{"formula": "ordered Sn0.5Ge0.25Si0.25", "sg": "R3m", "case": "In replacing Sn (next to 1 Ge and 3 Si), 1 in 14", "xc": "DFT (r2SCAN)", "remark": "doubtful: it includes the strain energy of another functional's geometry", "substitution energy [eV]": 0.2}
{"formula": "MgSi", "sg": "P-1", "case": "Pb replacing Mg (site 2 of 3), 1 in 18", "xc": "RPBE+D3", "remark": "doubtful: it includes the strain energy of another functional's geometry", "substitution energy [eV]": 0.9}